Computed values

Crystal & Symmetry & Case & Functional & Average volume per atom [Å³ per atom] \\
\hline
PbHgS2 & R-3m & - & PBE & 24.3 \\
TaNb3O8 & C2/m & -2% uniaxial strain along [100] & PBE & 11.9 \\